Calculated properties

RPBE run on B grain-boundary diffusion in the (10-12)[1-210] symmetric tilt GB of HCP Ru (remark: the same calculation in r2SCAN missed its lab check) finished: migration barrier of the interstitial B (along [1-210]) = 0.81 eV, migration barrier of the interstitial B (along [10-1-1]) = 2.34 eV